DFT results

## Y5Zr3N8 (space group R-3m), (0001) face, half a layer of Y termination above 4 N
r2SCAN results
work function: 3.47 eV

## ordered Ga0.25Al0.75N (space group P-43m), N_i
r2SCAN with HSE06 band edges results
remark: further charges may be stable
transition level above valence band (0/-1): 3.34 eV
transition level below conduction band (0/-1): 1.29 eV